Zn2SSe (space group P-4m2), pressure: 1.5 GPa; Stillinger-Weber (force field); average volume per atom 21 Å³/atom
Ca2Au3Ga (space group Cm); optB88-vdW; mean density of states in a window of roughly ±0.2 eV centred on EF 0.543 states/eV per atom
Be2Al2Si2P5N (space group P1); r2SCAN+D3(BJ) (remark: doubtful: differences from other cells or methods may come from unequal k-meshes, smearings or other settings); mean electronic dielectric constant ε∞ 8.540
Rh2Bi2SeS (space group P2_1); r2SCAN+SOC; energy relative to the composition-weighted average of RhBiSe and RhBiS in their P213 forms 8.437 meV atom⁻¹